r2SCAN+U+rVV10 run on F8MnSb [P2_1, No. 4] finished: atomic volume = 15 A^3/atom
r2SCAN+rVV10 run on Tc2TeZr [Fm-3m, No. 225] finished: formation enthalpy = -0.2 eV per atom
HSE06 run on Lu3Rb3S4Te2 [P-3m1, No. 164] finished: calculated energy gap = 1.2 eV
HSEsol run on K2PdS2 [Immm, No. 71] finished: calculated minimum direct band gap = 2.83 eV, D_calc = 3.52 g/cm^3, decomposition energy (negative if stable) = -69 meV atom⁻¹
HSE06 run on SrLa2H8 [Immm] finished: magnetic moment per atom = 0.0 μB/atom
r2SCAN run on Cs2Hg2O3 [Imm2, No. 44] finished: calculated energy gap = 2.5 eV
r2SCAN run on Zr5TiO2 [P2221] finished: magnetic moment per atom = 0.0 μB/atom
r2SCAN run on AlRhRuSc6 [Immm, No. 71] finished: D_calc = 4.46 g/cm^3, decomposition energy (negative if stable) = 16 meV atom⁻¹, cohesive energy of the solid = 4.91 eV per atom, density of states at the Fermi level = 0.98 per eV per atom
r2SCAN+U run on As2CrO7 [P1, No. 1] finished: maximum atomic magnetic moment μ_max = 1.72 μ_B, magnetization = 0.20 T, energy of the lowest non-ferromagnetic order relative to the ferromagnetic state = 3 meV per magnetic atom
r2SCAN with independent particles and HSE06's gap, where absorption reaches 1 per μm run on lithium metasilicate (Li2SiO3) [C2/m, No. 12], gap: HSE06, wavelength: 157, thickness: 500 (remark: by direct transitions alone, 0.29 eV above the indirect gap) finished: photon energy at which the absorption coefficient reaches 1 μm⁻¹ = 9.20 eV
r2SCAN+U+rVV10 run on Fe2TiI6 [C2/m] finished: maximum atomic magnetic moment μ_max = 3.63 μ_B, magnetization = 0.00 T, energy of the lowest non-ferromagnetic order relative to the ferromagnetic state = -12 meV per magnetic atom
r2SCAN run on CaLu2O4 [Fd-3m, No. 227] finished: Debye average elastic wave velocity (v_m) = 2.98 km s⁻¹, maximum speed of sound in any direction = 5.54 km s⁻¹, minimum acoustic velocity v_min over all propagation directions = 2.18 km s⁻¹, characteristic acoustic impedance of the polycrystalline material = 37.8 MRayl, κ_min (Cahill, 300 K) = 0.87 W m⁻¹ K⁻¹
r2SCAN run on Ba2O6ReTc [Fm-3m, No. 225] finished: magnetic moment per atom = 0.0 μB/atom
PBE run on InO3Ta [P4mm, No. 99] finished: D_calc = 6.83 g/cm^3, decomposition energy (negative if stable) = 118 meV atom⁻¹, cohesive energy of the solid = 6.10 eV per atom
rev-vdW-DF2 run on ErLiS2 [R-3m, No. 166] finished: atomic volume = 20 A^3/atom
r2SCAN+rVV10 run on Ba2I2Se [R-3m, No. 166] finished: calculated monolayer E_g,dir − E_g = 0.20 eV, monolayer ionization potential = 7.07 eV, vacuum-level shift from one side of a freestanding layer to the other = 0.00 eV, calculated band gap shift of the free-standing single layer relative to the bulk = 0.27 eV, total magnetic moment per area of an isolated single layer = 0 μB per nm²